Pca2₁ HfO2 with 6.25% Lu on cation sites, compensated by vacancies on 1.56% of O sites, film orientation (111), -2% biaxial strain, Hf30Lu2O63 simulation cell, one quasi-random structure / PBEsol (remark: not checked against measurements) / mean static permittivity (at fixed strain) 21.0 / static permittivity normal to the film (at fixed strain) 22.0 / mean optical permittivity 5.09 / static permittivity along the long axis a (at fixed strain) 18.7 / static permittivity along b (at fixed strain) 22.5 / static permittivity along the polar axis c (at fixed strain) 21.8
CH3CH2CH(ads) on Ir(100) / r2SCAN+rVV10//rev-vdW-DF2 (remark: the same calculation in rev-vdW-DF2 missed its lab check) / formation energy (against CH4(g) and H2(g)) 1.38 eV
4-atom Sb cluster on TiN(111) capped by 1 ML F occupying the N sites of the following layer, best structure from the search, no reaction with the substrate / PBEsol (remark: the same calculation in r2SCAN+rVV10 missed its lab check; rests on an intact structure that is metastable against reacting with the surface; an idealized termination) / binding energy per atom against isolated adatoms (positive if bound) 2.62 eV / energy to detach one atom as an isolated adatom 4.36 eV
MoCl4 adsorbed on Mo(321) with a precoverage of 12.6 NH nm⁻², surface cell area 1.11 nm² / rev-vdW-DF2 (remark: it may split as it lands) / shortest bond from adsorbate Mo to surface Mo 2.52 Å / shortest bond from adsorbate Cl to surface Mo 2.54 Å / longest Mo-Cl bond length within the adsorbate 2.57 Å
(101) surface of α-cristobalite SiO2 with a single-silanol density of 4.9 nm⁻², surface O atom (bonded to Si, and to Sb of the adsorbate; 0.3 Å below the adsorbate-free surface's top heavy atom) beside the adsorbed product of the step O-Sb(OEt)2* + H2O → O-Sb(OH)(OEt)* + EtOH (earlier: Sb(OEt)3 binds at O-H and loses OEt as EtOH), coverage 0.61 × 10¹⁴ cm⁻² / r2SCAN ΔSCF on r2SCAN+rVV10 geometries (remark: its lab check passed, but had no case like this; the product may have lower forms; less sure, as electrons probably drifted into a level that the hole pulls down) / core-level O 1s binding energy (from the vacuum level of the adsorbate-free surface, calibrated to one measured line) 537.29 eV / core-level O 1s binding-energy shift (relative to the substrate's own line) -0.68 eV / final-state (screening) part of the O 1s shift (relative to the substrate's own line) -0.57 eV
the aqueous cleavage of the Sn-N bond of SnF3-NHSn(OH)3 (a cluster model of the oxidised surface of a nitride of Sn) by H2O2 (keeping its O-O bond), 3 further explicit waters, etchant at 1 mol/L, a path on which the metal first binds the new group / ωB97M-V/SMD//B3LYP-D4 (remark: this method missed its lab check; the metal has fewer neighbors than in many solids, so may react far more easily than its film; the metal may hold too few waters; ωB97M-V's barriers on metals are below measured ones; forms with a further bridge, which can be much lower, were left out) / gas-phase electronic part of the Gibbs energy barrier at 25 °C 92.5 kJ/mol / continuum solvation part of the Gibbs energy barrier at 25 °C -15.4 kJ/mol / zero-point part of the Gibbs energy barrier at 25 °C 3.0 kJ/mol / thermal enthalpy part of the Gibbs energy barrier at 25 °C -1.1 kJ/mol / entropic (-TΔS) part of the Gibbs energy barrier at 25 °C 2.8 kJ/mol
bare (111)-oriented gold surface, ordered monolayer of the amine C12H27N (R-NH2 → RNH2*, R = dodecyl), packing density 4.58 molecules/nm², 1 per supercell / optB88-vdW on rev-vdW-DF2 geometries (remark: this kind of calculation missed its lab check; such changes were mostly too negative; noisy by about 0.05 eV; without the herringbone reconstruction) / change in work function on coating -2.78 eV
zincblende boron nitride, C_N–V_B pair, charge -1, spin 1/2, about Cs symmetry, nucleus: B with 4 N at 1.52 to 1.59 Å, 1.52 Å from the atom with the most spin, mean of 2 alike, the lower in isotropic coupling's size of 2 such / HSE06 (remark: in a test radical the isotropic part was over 25% off the all-electron value) / isotropic ¹¹B hyperfine coupling a -11.1 MHz / axial ¹¹B hyperfine coupling b (A∥ = a + 2b) 2.54 MHz
aqueous-phase water attack on the phosphosilicate glass (PSG) model cluster SiF3-OPO(OH)2 with rupture of the Si–O bond, extra explicit H2O: 3, medium: pure water, mechanism: associative / ωB97M-V/C-PCM//B3LYP-D4 (remark: this method missed its lab check) / Gibbs energy of the second intermediate relative to the separated reactants (adduct, 25 °C) -37.0 kJ/mol
a-InGaZnO (In:Ga:Zn = 1:3:6), Zn atom (bonded to 4 O; 3.02 Å from the defect) at an O vacancy holding two H (charge 0; as two H on metals; the missing O was bonded to 2 Ga and 1 Zn; nearest metals Ga at 1.8 Å, Ga at 1.9 Å, Zn at 2.5 Å, Ga at 2.6 Å and Zn at 3.2 Å) / r2SCAN (remark: such values missed their lab check; a learned potential made the glass) / quadrupole coupling C_Q of ⁶⁷Zn -26.6 MHz / field-gradient asymmetry η 0.88
fluorinated bixbyite-type Y2O3(111) with 3.1 F atoms/nm² in bridge sites, O atom (in C2H3O2; bonded to C, and to 2 Y of the surface) of reacted acetic acid (split into C2H3O2 (on Y) and H (on O)), coverage 0.52 × 10¹⁴ cm⁻² / PBEsol ΔSCF on r2SCAN+rVV10 geometries (remark: its lab check passed, but had no case like this; other products may be lower) / core-level O 1s binding energy (from the vacuum level of the adsorbate-free surface, calibrated to one measured line) 536.69 eV / core-level O 1s binding-energy shift (relative to the substrate's own line) 2.47 eV
reaction Ru(EtCp)2* → Ru(cyclo[C(CHCH3)CHCHCHCH])(EtCp)* + H* on Al-terminated RuAl(100) precovered with 1.9 (EtCp) per nm², surface cell area 1.61 nm² / rev-vdW-DF2 (remark: the layer has a lower arrangement that the search missed; the layer rearranges into a higher form than its reference, and a lower one may exist; the search may have missed a lower arrangement of the layer) / C-H distance in the transition state (breaking bond) 1.55 Å / magnitude of the transition state's imaginary frequency (rigid slab) 1327 cm-1 / net Bader charge on the adsorbate in the transition state -0.66 e / zero-point correction to the forward barrier -0.18 eV
a-InGaZnO (In:Ga:Zn = 1:1:4), O atom (bonded to 1 In and 3 Zn at 1.95 to 2.29 Å), pristine structure from quench run 5 / HSE06 on r2SCAN geometries (remark: such values missed their lab check; a learned potential made the glass) / quadrupole coupling C_Q of ¹⁷O -2.74 MHz
interstitial O near the a-Al2O3/a-In3GaZn2O8 interface, 2.2 Å into the amorphous Al2O3 layer from interface #1, charge-+2 geometry bonded to 1 Al + 1 In + 1 O, charge--2 geometry bonded to 2 Al + 1 In / HSE06 (remark: one site in one model; not converged with the cell's size; this method missed its lab check; includes rebonding) / mass-weighted displacement ΔQ between the charge states (0/-1) 9.6 amu^½ Å
polar orthorhombic hafnium oxide in Pca21, Al_Hf–H_i pair, charge -1, spin 1/2, about C1 symmetry, nucleus: H with 1 O at 0.98 Å and 1 Hf at 2.38 Å, part of the defect, 2.74 Å from the atom with the most spin / HSE06 (remark: this charge is never the stable one; the electron may be partly the host's own) / principal ¹H hyperfine value (smallest in size) 18.0 MHz / principal ¹H hyperfine value (middle in size) 18.9 MHz / principal ¹H hyperfine value (largest in size) 23.3 MHz
Hf (hafnium) in P63/mmc, Sc_Hf / r2SCAN / magnetic moment of Sc 0 μB / relaxation volume 1.0 Å³ / shortest Sc-Hf distance 3.14 Å
Si2H6* on C6H6-precovered Si-terminated t-MoSi2(112) (1.8 C6H6 per nm²), surface cell area 1.65 nm² / rev-vdW-DF2 (remark: this method missed its lab check on clean surfaces; the clean surface's cell may differ in width) / change in adsorption energy from the clean surface (positive if weaker) -0.12 eV
amorphous ternary oxide containing indium and gallium in a mole ratio of 2 to 1, In atom (bonded to 6 O; 3.02 Å from the defect) at an O vacancy holding one H (charge -1; as H on metal; the missing O was bonded to 2 In and 1 Ga; nearest metals Ga at 1.5 Å, In at 2.0 Å, In at 2.6 Å, In at 3.2 Å and Ga at 3.2 Å) / LAK on r2SCAN geometries (remark: such values missed their lab check, which had only other elements; a learned potential made the glass; it may ionize in a larger cell; metals trap two of the electrons, and in HSE06 such forms are almost never as stable as charge +1) / quadrupole coupling C_Q of ¹¹⁵In 230 MHz
amorphous Al2O3 on amorphous InGaZn4O7, O atom (bonded to 1 Al at 1.91 Å, 1 Zn at 2.05 Å and 2 In at 2.17 to 2.28 Å; 2.5 Å from the defect's centre; 0.5 Å into the amorphous InGaZn4O7 from the interface) at interstitial O (charge -2; 0.6 Å into the amorphous Al2O3 from the interface) in a stack / HSE06 ΔSCF (remark: atoms' shifts narrowly missed their lab check; one small model of the interface; includes a wider rearrangement of the stack) / core-level O 1s binding-energy shift (relative to the same atom without the defect) -0.61 eV
Mg3CdTe4 in P-43m, Si_i, ordered alloy / DD-RSH-CAM (remark: a lower state may be missing; spin-orbit coupling matters here, and is left out; a charge may not be stable; this method missed its lab check) / transition level above valence band (+2/+1) 1.59 eV / transition level below conduction band (+2/+1) 1.77 eV / transition level above valence band (+1/0) 1.78 eV / transition level below conduction band (+1/0) 1.57 eV
otherwise H-covered Ge(001)-2×1, reaction SnH3* + H* → SnH2* + H2(g) (elimination from an adsorbed fragment; the group's H leaves with the other site's H) at the two atoms of one dimer (Ge-SnH3 and Ge-H), 2.56 nm² cell / transition-state theory on r2SCAN+rVV10 (remark: not checked against measurements) / log10 of the rate constant of crossing the barrier in s⁻¹ (300 °C) -0.7 / log10 of the rate constant of crossing the barrier in s⁻¹ (400 °C) 1.5 / log10 of the rate constant of crossing the barrier in s⁻¹ (500 °C) 3.1
Sn(OH)2Cl2 + H2O → Sn(OH)3Cl + HCl (gas-phase protonolysis) / transition-state theory with Eckart tunneling on PW6B95-D3(BJ)//ωB97X-D3(BJ) (remark: the same calculation in ωB97M-V missed its lab check on rates) / log10 of the rate constant in cm³ molecule⁻¹ s⁻¹ (100 °C, high-pressure limit) -20.5 / log10 of the rate constant in cm³ molecule⁻¹ s⁻¹ (200 °C, high-pressure limit) -19.1 / log10 of the rate constant in cm³ molecule⁻¹ s⁻¹ (300 °C, high-pressure limit) -18.2 / log10 of the rate constant in cm³ molecule⁻¹ s⁻¹ (400 °C, high-pressure limit) -17.6
reaction Cu(dmap)2* + H* → Cu(dmap)* + Hdmap* on Al-terminated θ-CuAl2(001), Hdmap: 1-dimethylamino-2-propanol, dmap: 1-dimethylamino-2-propoxide / optB88-vdW//rev-vdW-DF2 (remark: this method puts whole depositions too far uphill; a bond is so stretched that an adsorbate may be little more than its pieces) / reaction energy (each species adsorbed separately) 0.46 eV
gaseous CoCp(CO)(thf), name: carbonyl(cyclopentadienyl)(tetrahydrofuran)cobalt / ωB97M-V//ωB97X-D3(BJ) (remark: a ground state's spin is unsure) / ground-state spin multiplicity 3